DFT results

Calculations on Ge3N4 (space group I-43d, #220) with PET-MAD-S 1.6+D3(BJ) (machine-learned potential) yield a volume of 11 Å³ per atom.